## KF3 (I4/mcm)
r2SCAN results
net magnetization: 0.0 Bohr magnetons per atom

## Mg3Sb (Pm-3m)
r2SCAN results
net magnetization: 0.0 Bohr magnetons per atom

## CuBeF4 (Pnma)
r²SCAN+rVV10 results
remark: the magnetic order is undecided
net magnetization: 0.0 Bohr magnetons per atom

## Hg4BClF3 (P1)
r²SCAN+rVV10 results
net magnetization: 0.0 Bohr magnetons per atom

## Hf2IrSi2 (P4/mbm)
PBEsol results
net magnetization: 0.0 Bohr magnetons per atom

## MgPt3H (Pm-3m)
PBE results
net magnetization: 0.0 Bohr magnetons per atom

## Zn2NCl (P21)
r2SCAN results
net magnetization: 0.0 Bohr magnetons per atom

## SrAlO(BO3) (Pccn)
r2SCAN results
net magnetization: 0.0 Bohr magnetons per atom

## AuAl (Pnma)
r²SCAN+rVV10 results
net magnetization: 0.0 Bohr magnetons per atom

## NaAuS2 (P4/mbm)
r2SCAN results
net magnetization: 0.0 Bohr magnetons per atom

## KTaB4 (P6/mmm)
r2SCAN results
net magnetization: 0.0 Bohr magnetons per atom

## LaPt (Cmcm)
r2SCAN results
net magnetization: 0.0 Bohr magnetons per atom

## LiBeAs (Pnma)
HSE06+D3 results
net magnetization: 0.0 Bohr magnetons per atom

## zinc selenide
HSE06 results
net magnetization: 0.0 Bohr magnetons per atom

## La2Ru2I (P63/mmc)
PBEsol results
net magnetization: 0.0 Bohr magnetons per atom

## KBaGeP2 (Fmmm)
r²SCAN+rVV10 results
net magnetization: 0.0 Bohr magnetons per atom

## YbAg4 (Pnma)
PBE results
net magnetization: 0.0 Bohr magnetons per atom

## AsTe (Fm-3m)
r²SCAN+rVV10 results
net magnetization: 0.0 Bohr magnetons per atom

## LiCu5Br6 (P3m1)
optB86b-vdW results
net magnetization: 0.0 Bohr magnetons per atom

## delafossite silver indium oxide (R-3m)
HSE06 results
net magnetization: 0.0 Bohr magnetons per atom

## Rb3LuGe3O9 (Pnma)
r2SCAN results
net magnetization: 0.0 Bohr magnetons per atom

## ordered Cd0.5Zn0.5BeTe2 (I-4)
vdW-DF3-opt2 results
net magnetization: 0.0 Bohr magnetons per atom

## LiNi2CrO4 (I4/mmm)
r²SCAN+U results
net magnetization: 0.0 Bohr magnetons per atom

## K5Hg3 (P63/mcm)
r²SCAN+rVV10 results
net magnetization: 0.0 Bohr magnetons per atom

## LaMg3N3 (P63/m)
HSE06 results
net magnetization: 0.0 Bohr magnetons per atom

## Li2PdCu2 (R-3m)
PBEsol results
net magnetization: 0.0 Bohr magnetons per atom

## ZrIrBi (F-43m)
r2SCAN results
net magnetization: 0.0 Bohr magnetons per atom

## PdSeS (Pca21)
r2SCAN results
net magnetization: 0.0 Bohr magnetons per atom

## Cu2SnTe3 (Imm2)
r²SCAN+rVV10 results
net magnetization: 0.0 Bohr magnetons per atom

## cesium hexafluorozirconate (P-3m1)
r²SCAN+rVV10 results
net magnetization: 0.0 Bohr magnetons per atom

## NaBiF4 (I41/a)
r2SCAN results
net magnetization: 0.0 Bohr magnetons per atom

## NaInTeSe (Fmmm)
r²SCAN+rVV10 results
net magnetization: 0.0 Bohr magnetons per atom